DFT results

According to DFT (r2SCAN), Cu₂CdSnSe₃S (Cm, No. 8) has a mean distance from Se to its 4 nearest neighbours of 2.525 Å and a mean distance from S to its 4 nearest neighbours of 2.396 Å. According to hybrid DFT (HSE06), KRb₃Sr₄Bi₄ (I4mm, No. 107) ((001)-plane biaxial strain: +2.4%) has a lowest optical phonon at the zone centre (negative if imaginary) of 15.86 cm⁻¹.